First-principles data

Within r2SCAN+rVV10, Ag2TiTe3 [C2/m, no. 12] is found to have a volume of 26.2 Å³/atom.

C10H10BiN11 [Cmc21] was studied in r2SCAN+rVV10, where its volume equals 11.1 Å³/atom.

Within r²SCAN, ScFe4Ge2 [P42/mnm] is found to have a volume of 14.2 Å³/atom.

Within r2SCAN+rVV10, FrAgCl4 [C2/c, no. 15] is found to have a volume of 30.4 Å³/atom.

Within r2SCAN+rVV10, PtVTe4 [P2/m, no. 10] is found to have a volume of 25.9 Å³/atom.

SrYZn2Ga2 [P-3m1] was studied in r²SCAN, where its volume equals 22.4 Å³/atom.

Y2MgVO6 [C2/m] was studied in r2SCAN+U, where its volume equals 11.2 Å³/atom.

Within r²SCAN, Ti4Ir2Cu3 [P-3m1, no. 164] is found to have a volume of 14.4 Å³/atom.

Na2AgPaBr8 [P2/m, no. 10] was studied in r2SCAN+rVV10, where its volume equals 31.9 Å³/atom.

BaPt2Ga2 [P4/nmm, no. 129] was studied in r²SCAN, where its volume equals 21.0 Å³/atom.

InVF6 [R-3, no. 148] was studied in r2SCAN+U, where its volume equals 13.6 Å³/atom.

HfNb5C4 [C2/m, no. 12] was studied in r²SCAN, where its volume equals 13.4 Å³/atom.